Calculated properties

We ran PBEsol+DMFT on D03 Fe3Ga and found that its highest long-lived on-site d-electron moment in the paramagnetic (PM) phase is 2.353 μB and its largest unscreened (instantaneous) d-shell local moment is 2.630 μB.